Computed values

## Li3AuS2 (Ibam)
r2SCAN results
electron density-of-states effective mass: 0.66 m0
conduction-band effective DOS at 300 K: 1.4e+19 cm⁻³
energy difference between the first and second conduction bands: 0.58 eV
mh*: 0.50 m0
valence-band density-of-states effective mass: 0.76 m0
effective density of states at the valence band edge at 300 K: 1.7e+19 cm⁻³

## CaSbAsO6 (P-31c)
r2SCAN results
electron density-of-states effective mass: 0.45 m0
conduction-band effective DOS at 300 K: 7.5e+18 cm⁻³
energy difference between the first and second conduction bands: 0.78 eV
mh*: 5.8 m0
valence-band density-of-states effective mass: 9.4 m0
effective density of states at the valence band edge at 300 K: 7.3e+20 cm⁻³

## Ag2InAlO4 (P-3m1)
r2SCAN results
electron density-of-states effective mass: 0.40 m0
conduction-band effective DOS at 300 K: 6.3e+18 cm⁻³
energy difference between the first and second conduction bands: 1.86 eV
mh*: 2.0 m0
valence-band density-of-states effective mass: 14 m0
effective density of states at the valence band edge at 300 K: 1.2e+21 cm⁻³

## Sr3Sc2Bi4 (C2/m)
r2SCAN+rVV10 results
electron density-of-states effective mass: 5.0 m0
conduction-band effective DOS at 300 K: 2.8e+20 cm⁻³
energy difference between the first and second conduction bands: 0.13 eV
mh*: 1.4 m0
valence-band density-of-states effective mass: 2.4 m0
effective density of states at the valence band edge at 300 K: 9.6e+19 cm⁻³

## PbCd(SeO3)2 (R-3)
r2SCAN results
electron density-of-states effective mass: 0.86 m0
conduction-band effective DOS at 300 K: 2e+19 cm⁻³
energy difference between the first and second conduction bands: 0.77 eV
mh*: 4.9 m0
valence-band density-of-states effective mass: 10 m0
effective density of states at the valence band edge at 300 K: 8.3e+20 cm⁻³

## LiCaUS4 (Imma)
r2SCAN+rVV10 results
electron density-of-states effective mass: 12 m0
conduction-band effective DOS at 300 K: 1.1e+21 cm⁻³
splitting between the lowest CB and the next like-spin CB: 0.00 eV
valence-band density-of-states effective mass: 34 m0
effective density of states at the valence band edge at 300 K: 4.9e+21 cm⁻³
energy offset ΔE to the next same-spin valence band: 0.00 eV

## CsMgCl3·6H2O (C2/c)
r2SCAN results
electron density-of-states effective mass: 0.48 m0
conduction-band effective DOS at 300 K: 8.3e+18 cm⁻³
energy difference between the first and second conduction bands: 0.79 eV
mh*: 2.6 m0
valence-band density-of-states effective mass: 10 m0
effective density of states at the valence band edge at 300 K: 8.3e+20 cm⁻³

## RbCu2TaTe4 (Ama2)
r2SCAN+rVV10 results
electron density-of-states effective mass: 3.6 m0
conduction-band effective DOS at 300 K: 1.7e+20 cm⁻³
energy difference between the first and second conduction bands: 0.00 eV
mh*: 0.74 m0
valence-band density-of-states effective mass: 1.3 m0
effective density of states at the valence band edge at 300 K: 3.8e+19 cm⁻³

## YCu7O12 (Im-3)
r2SCAN results
electron density-of-states effective mass: 8.9 m0
conduction-band effective DOS at 300 K: 6.6e+20 cm⁻³
splitting between the lowest CB and the next like-spin CB: 0.00 eV
mh*: 1.4 m0
valence-band density-of-states effective mass: 3.8 m0
effective density of states at the valence band edge at 300 K: 1.9e+20 cm⁻³

## Rb2HfBr4Cl2 (C2/m)
r2SCAN+rVV10 results
electron density-of-states effective mass: 3.8 m0
conduction-band effective DOS at 300 K: 1.9e+20 cm⁻³
energy difference between the first and second conduction bands: 0.11 eV
mh*: 1.3 m0
valence-band density-of-states effective mass: 2.7 m0
effective density of states at the valence band edge at 300 K: 1.1e+20 cm⁻³

## tetragonal Tb2Ge2O7
r2SCAN results
electron density-of-states effective mass: 0.45 m0
conduction-band effective DOS at 300 K: 7.6e+18 cm⁻³
energy difference between the first and second conduction bands: 1.08 eV
mh*: 11 m0
valence-band density-of-states effective mass: 18 m0
effective density of states at the valence band edge at 300 K: 1.9e+21 cm⁻³

## C4H11NO3S (P2_1/c)
r2SCAN+rVV10 results
electron density-of-states effective mass: 1.9 m0
conduction-band effective DOS at 300 K: 6.6e+19 cm⁻³
energy difference between the first and second conduction bands: 0.00 eV
mh*: 9.6 m0
valence-band density-of-states effective mass: 14 m0
effective density of states at the valence band edge at 300 K: 1.3e+21 cm⁻³

## BaPaTaS6 (P-31c)
r2SCAN+rVV10 results
electron density-of-states effective mass: 14 m0
conduction-band effective DOS at 300 K: 1.3e+21 cm⁻³
energy difference between the first and second conduction bands: 0.00 eV
mh*: 1.5 m0
valence-band density-of-states effective mass: 1.5 m0
effective density of states at the valence band edge at 300 K: 4.4e+19 cm⁻³

## Tl2Mg3Br8 (C2/m)
r2SCAN+rVV10 results
electron density-of-states effective mass: 3.2 m0
conduction-band effective DOS at 300 K: 1.4e+20 cm⁻³
energy difference between the first and second conduction bands: 0.09 eV
mh*: 1.0 m0
valence-band density-of-states effective mass: 1.9 m0
effective density of states at the valence band edge at 300 K: 6.5e+19 cm⁻³

## C24H24O2S6 (P-1)
r2SCAN+rVV10 results
electron density-of-states effective mass: 4.8 m0
conduction-band effective DOS at 300 K: 2.6e+20 cm⁻³
energy difference between the first and second conduction bands: 1.51 eV
mh*: 1.3 m0
valence-band density-of-states effective mass: 3.3 m0
effective density of states at the valence band edge at 300 K: 1.5e+20 cm⁻³

## Fischer's salt (K3Co(NO2)6)
r2SCAN+U results
electron density-of-states effective mass: 11 m0
conduction-band effective DOS at 300 K: 9.2e+20 cm⁻³
energy difference between the first and second conduction bands: 0.00 eV
mh*: 14 m0
valence-band density-of-states effective mass: 21 m0
effective density of states at the valence band edge at 300 K: 2.5e+21 cm⁻³

## SrGaSbO5 (C2/c)
r2SCAN results
electron density-of-states effective mass: 0.35 m0
conduction-band effective DOS at 300 K: 5.1e+18 cm⁻³
energy difference between the first and second conduction bands: 2.98 eV
mh*: 3.4 m0
valence-band density-of-states effective mass: 6.3 m0
effective density of states at the valence band edge at 300 K: 4e+20 cm⁻³

## Ag5CdCl12 (P-1)
r2SCAN+rVV10 results
electron density-of-states effective mass: 13 m0
conduction-band effective DOS at 300 K: 1.1e+21 cm⁻³
splitting between the lowest CB and the next like-spin CB: 0.04 eV
mh*: 16 m0
in-plane hole mass: 13 m0
valence-band density-of-states effective mass: 11 m0

## C9H18AgClN6S3 (R3c)
r2SCAN+rVV10 results
electron density-of-states effective mass: 6.6 m0
conduction-band effective DOS at 300 K: 4.2e+20 cm⁻³
energy difference between the first and second conduction bands: 0.00 eV
mh*: 1.6 m0
valence-band density-of-states effective mass: 6.2 m0
effective density of states at the valence band edge at 300 K: 3.9e+20 cm⁻³

## NaRhF6 (C2/m)
r2SCAN results
electron density-of-states effective mass: 6.2 m0
conduction-band effective DOS at 300 K: 3.9e+20 cm⁻³
splitting between the lowest CB and the next like-spin CB: 0.00 eV
energy separation to the opposite-spin conduction band minimum: 2.46 eV
mh*: 12 m0
valence-band density-of-states effective mass: 6.6 m0

## C4H4N8 (P21/c)
r2SCAN+rVV10 results
electron density-of-states effective mass: 8.3 m0
conduction-band effective DOS at 300 K: 6e+20 cm⁻³
energy difference between the first and second conduction bands: 0.00 eV
mh*: 6.5 m0
valence-band density-of-states effective mass: 11 m0
effective density of states at the valence band edge at 300 K: 8.6e+20 cm⁻³

## SrHo2S4 (Pnma)
r2SCAN results
electron density-of-states effective mass: 0.59 m0
conduction-band effective DOS at 300 K: 1.1e+19 cm⁻³
energy difference between the first and second conduction bands: 0.29 eV
mh*: 0.97 m0
valence-band density-of-states effective mass: 1.4 m0
effective density of states at the valence band edge at 300 K: 4.2e+19 cm⁻³

## Na3InCr2S6 (C2/m)
r2SCAN results
electron density-of-states effective mass: 3.4 m0
conduction-band effective DOS at 300 K: 1.5e+20 cm⁻³
splitting between the lowest CB and the next like-spin CB: 0.01 eV
energy separation to the opposite-spin conduction band minimum: 0.12 eV
mh*: 1.5 m0
valence-band density-of-states effective mass: 1.5 m0

## Na3NiCo3O8 (R-3m)
r2SCAN+U results
electron density-of-states effective mass: 3.0 m0
conduction-band effective DOS at 300 K: 1.3e+20 cm⁻³
energy difference between the first and second conduction bands: 0.44 eV
mh*: 4.5 m0
valence-band density-of-states effective mass: 13 m0
effective density of states at the valence band edge at 300 K: 1.2e+21 cm⁻³